| Compound | System | Method | Remark | Result |
|---|---|---|---|---|
| HfO2(001) (monoclinic, clean surface) | ordered monolayer of the phosphonic acid C6H2F5O3P (R-PO(OH)2 → RPO3H* + H*, R = pentafluorophenyl, H* on a surface anion), 3.79 molecules per nm², 2 per cell | r2SCAN+rVV10 on rev-vdW-DF2 geometries | not checked against measurements; the surface may rebuild to a lower form; protons moved, so the layer isn't quite the equation's product; includes a rearrangement of the surface | SAM formation energy per molecule vs the unfunctionalized surface and gas-phase precursor (negative if exothermic) -4.19 eV |
| interstitial W in amorphous GeS2 | charge +1, Fermi level at mid-gap, mean over cells' lowest sites | r2SCAN meta-GGA | not checked against measurements; a learned potential made the glass; charge or spin leaves the guest in some cells; the guest binds to a flaw of the glass in some cells; an electronic state is unsure | heat of solution relative to bulk W -0.38 eV; E_sol vs. isolated W atom -8.30 eV |